Simulation summary

CaPd₄As₂ [Cmmm] by r2SCAN -> mean net atomic charge of Ca from Bader analysis 1.47 e, mean net atomic charge of Pd from Bader analysis -0.26 e, mean net atomic charge of As from Bader analysis -0.21 e
C₂₂H₂₆N₄O₂S₂ [P1̄] by HSE06 -> calculated band gap 3.65 eV
CdICl₂ [P1̄] by r²SCAN+rVV10 -> average electron effective mass 0.64 m0
Yb2CdGe2 [P4/mbm] by r2SCAN -> volume per atom 22.5 Å³/atom